Computed values

Calculations on the (120) TB in monoclinic HfO2 with r2SCAN meta-GGA (remark: a lower structure may exist) yield a shortest Hf-Hf distance of 3.17 angstrom, a shortest Hf-O distance of 1.96 angstrom and a shortest O-O distance of 2.43 angstrom.
Calculations on an In atom (neighbours O at 2.09, 2.10, 2.17, 2.21, 2.32 and 2.40 Å; nearest metal Zn at 3.06 Å; 7.09 Å from the defect) at an O vacancy holding one H (charge 0; as H on metal; the missing O was bonded to 1 In, 2 Ga and 1 Zn; nearest metals Ga at 1.8 Å, In at 2.5 Å, Ga at 2.6 Å, Zn at 2.6 Å and Zn at 3.3 Å) in amorphous InGaZnO4 with a low mass density of 5.53 g cm⁻³ with HSE06 on r2SCAN geometries (remark: a learned potential made the glass; it may ionize in a larger cell; this form is never the stable one in HSE06) yield a s-like net spin within the atom's PAW radius of 0.002 electrons, an on-site p spin magnetisation within the PAW radius of 0.000 electrons and a n_d↑ − n_d↓ in the atom's PAW sphere of 0.000 electrons.
With ωB97X-D3(BJ), we obtain for gaseous YCl2(OiPr) (name: dichloro(isopropoxo)yttrium) a ZPE correction of 2.733 eV.
Calculations on interstitial H in a stack of amorphous HfO2 between TaN(001) electrodes with 4.8 more O per nm² (1.8 Å from the electrode's outer plane at interface 1, 8.0×10¹³ per cm²) with LAK (remark: one site in one model; not checked against measurements) yield a ΔE_f at the gate-electrode Fermi level, H2 molecules as reference of 0.26 eV.
Calculations on wurtzite GaN containing 16.7 at.% scandium relative to total cations (zero pressure, one Ga40Sc8N48 SQS, single-domain state) with r2SCAN+rVV10 (remark: this method missed its lab check) yield a piezo coefficient d33 of 5.8 pm/V, a piezo coefficient d31 of -2.6 pm/V, a piezo coefficient d15 of -3.5 pm/V and a film piezoelectric modulus d33,f under substrate clamping, along c of 3.89 pm/V.
Calculations on Al(CH3CH(CH2)CH3)3/RhAl(110) (Al/Rh-terminated) with optB88-vdW//rev-vdW-DF2 (remark: the same calculation in rev-vdW-DF2 missed its lab check on binding energies; some starts fell apart, so it may be short-lived) yield a harmonic Gibbs free energy of adsorption at 10 Pa and 200 °C of -0.35 eV, a harmonic Gibbs free energy of adsorption at 10 Pa and 300 °C of -0.04 eV and a harmonic Gibbs free energy of adsorption at 10 Pa and 400 °C of 0.27 eV.
With HSE06 hybrid DFT, we obtain for O interstitial in amorphous In-Zn-O (In:Zn = 1:5) (O_a–O_b peroxo species when q = 0, r(O_a–Zn) = 2.05 Å, r(O_a–In) = 2.39 Å, r(O_b–Zn) = 2.03, 2.22 Å) (remark: a learned potential made the glass; not checked against measurements, and a related check on crystals missed; a single hole may be bound too weakly; one site in one model) an effective correlation energy U_eff of -1.06 eV.
With transition-state theory on rev-vdW-DF2//r2SCAN+rVV10, we obtain for HfCl4 adsorbed on a full inhibitor layer of (dimethylamino)trimethylsilane (bound by SiMe3(NMe2) → SiC5H14N* + ½ H2; 0.9 per nm²) on pristine NiSi(010) in the Pnma setting, where b is the smallest lattice parameter (supercell area of 1.13 nm²) (remark: not checked against measurements; the slab has a lower form; with estimated vibrations) an Arrhenius activation energy for molecular desorption (250 °C) of 1.33 eV, a decadic logarithm of the molecular desorption rate constant in s⁻¹ at 150 °C of 2.2, a decadic logarithm of the molecular desorption rate constant in s⁻¹ at 250 °C of 5.2 and a decadic logarithm of the molecular desorption rate constant in s⁻¹ at 350 °C of 7.2.
With a collision-limit estimate on ωB97M-V//PBE0-D3(BJ), we obtain for the gas-phase reaction W(CF3)Cl5 → WCl5 + CF3 (remark: not checked against measurements; spin-orbit coupling is treated only roughly) a log10(k∞,max/s⁻¹) at 200 °C of 10.9 and a log10(k∞,max/s⁻¹) at 300 °C of 12.3.
With r2SCAN+rVV10//rev-vdW-DF2, we obtain for the reaction Ta(NH3)Cp(CO)* → TaCp(CO)* + NH3* on N-terminated ε-TaN(10-11) (remark: this method puts whole depositions too far uphill) a reaction energy at infinite separation of the adsorbed species of -0.94 eV.
With ωB97M-V without VV10//ωB97X-D3(BJ), we obtain for gaseous GeMe3(SMe) (name: (methanethiolato)trimethylgermane) a permanent dipole moment of 1.86 D.
Calculations on the second activated complex in the rupture of the Si–N bond of Si(NH2)(OH)2–N(SiH3)2 (a cluster mimicking silicon nitride) by OH⁻ in aqueous medium (3 further explicit waters, etchant at 1 mol/L, associative path; at this point: H transfer) with ωB97M-V/SMD//B3LYP-D4 yield a WBI of the Si–N bond to the leaving group of 0.66, a central Si atomic charge (IAO) of 1.78 e and an IAO-derived partial atomic charge on the N being displaced of -1.33 e.
Calculations on interstitial H in alpha-Al2O3 (space group R-3c) (charge -1) with r2SCAN meta-GGA yield an Al Bader charge (mean of 2 atoms, 1.6 Å from defect centre) of 2.50 e, an O Bader charge (mean of 6 atoms, 2.1 Å from defect centre) of -1.68 e, an Al Bader charge (mean of 6 atoms, 2.8 Å from defect centre) of 2.51 e, a net Bader charge of one oxygen atom located 3.3 Å from the centre of the defect of -1.68 e and an O Bader charge (mean of 6 atoms, 3.5 Å from defect centre) of -1.67 e.
With transition-state theory on rev-vdW-DF2//r2SCAN+rVV10, we obtain for the reaction O-H* + Ge2H6 → O-GeH3* + GeH4 on amorphous SiO2 with 4.1 OH/nm² (10 Pa gas pressure, 1.45 nm² cell) (remark: this method missed its lab check on sticking probabilities; one patch of a glass that a learned potential made; the slab has a lower form; with estimated vibrations) a log10 of the first-order rate constant for reaction of the adsorbed species, in s⁻¹, at 250 °C of -7.1.
Calculations on the gas-phase reaction Ge(hmds)2 + HF → GeF(hmds) + SiMe3(NHSiMe3) (hmds: bis(trimethylsilyl)amido) with transition-state theory on ωB97M-V//PBE0-D3(BJ) (remark: not checked against measurements; the reactants first form a complex; the barrier from the reactants' complex may be much higher) yield a log10 of the pseudo-first-order rate constant in s⁻¹ at 100 Pa of co-reactant and 200 °C of 3.7, a log10 of the pseudo-first-order rate constant in s⁻¹ at 100 Pa of co-reactant and 300 °C of 3.5 and a log10 of the pseudo-first-order rate constant in s⁻¹ at 100 Pa of co-reactant and 400 °C of 3.3.
With r2SCAN+rVV10, we obtain for the reaction MoO2(acac)2 → C10H13MoO6* + H* (by C-H scission; MoO2(acac)2 = bis(acetylacetonato)dioxomolybdenum) on bare Mo(110) (1.54 nm² cell) (remark: this method missed its lab check on barriers; other bonds change too) an E_TS relative to the separated reactants of -6.53 eV and a largest barrier from a minimum on the path itself of 0.21 eV.
Calculations on an In atom (bonded to 6 O; 2.94 Å from the defect) at interstitial H (charge +1; as a hydroxyl; nearest metals Ga at 2.4 Å, In at 2.6 Å, In at 2.9 Å, In at 2.9 Å and In at 3.1 Å) in In-Ga-Zn oxide (amorphous, 3:2:1 metal atomic ratio) with LAK on r2SCAN geometries (remark: such values missed their lab check, which had only other elements; a learned potential made the glass; includes a lasting rearrangement of the glass) yield a C_Q (e²qQ/h) of ¹¹⁵In of 192 MHz.
Calculations on gaseous CoCl2(tmeda) (name: dichloro(tetramethylethylenediamine)cobalt) with ωB97M-V//ωB97X-D3(BJ) yield a cobalt 3d content of the orbital vacated by vertical electron removal of 85 %, a chlorine 3p content of the orbital vacated by vertical electron removal of 14 % and an rms radius of the orbital vacated by ionization without geometry relaxation of 1.2 angstrom.
With RPBE//rev-vdW-DF2, we obtain for the decomposition of SiF2CH3* into CH3* + SiF2* on the Si-terminated (021) facet of TiSi2 in the C49 structure (cell axes a < c < b) a forward activation barrier from the adsorbed reactant of 1.26 eV.
Calculations on one Ar atom in hydrogenated amorphous Si network (H12Si108) in which 10% of the atoms are H (bottleneck of one simulation cell, 12-membered Si ring, centred 2.18 Å from the closest atom of the pristine glass, closest contact Ar···Si 2.61 Å) with rev-vdW-DF2 on r2SCAN+rVV10 geometries (remark: not checked against measurements; a learned potential made the glass) yield an E_a for permeation (highest transition state on the easiest route through the glass vs. the free gas) of 4.86 eV and an activation energy for diffusion, from the most stable site to the top of the easiest path through the glass of 4.75 eV.
Calculations on the gas-phase dissociation BCl2(SMe)⁺ → BCl2 + SMe⁺ with ωB97M-V//ωB97X-D3(BJ) (remark: not checked against measurements) yield a dissociation energy at 0 K of 4.13 eV.
With ωB97M-V/SMD//B3LYP-D4 with no outer waters, we obtain for the water-solvated [In(SO4)(OH)(H2O)4] complex (octahedral, singlet, ligand bound by 1 sulfuryl O; ligand, in any protonation state: sulfate) a Wiberg bond order from In to the ligand's sulfuryl O of 0.40, an In-OH bond order (Wiberg) of 0.61, a WBI_min(In–OH2) of 0.27 and a maximum In–OH₂ Wiberg bond index of 0.29.
With transition-state theory on rev-vdW-DF2//r2SCAN+rVV10, we obtain for the reaction SiHCl3(g) → SiCl3* + H* (dissociative adsorption) at the two atoms of the upper terrace's last dimer (bare Si and bare Si) on rebonded SB steps on clean Si(001)-(2×1) (surface supercell of 4.73 nm²) (remark: r2SCAN+rVV10 missed its lab check on barriers; the steps were kept buckled, though a level form with spins is lower in some methods) a log10 k_ads→TS (k in s⁻¹) at 800 °C of 9.8 and a log10 k_ads→TS (k in s⁻¹) at 1000 °C of 10.1.
With a collision-limit estimate on ωB97M-V//PBE0-D3(BJ), we obtain for the gas-phase reaction BHF2 → BF2 + H (remark: not checked against measurements) a log10(k∞,max/s⁻¹) at 200 °C of -33.8, a log10(k∞,max/s⁻¹) at 300 °C of -25.0 and a log10(k∞,max/s⁻¹) at 400 °C of -18.8.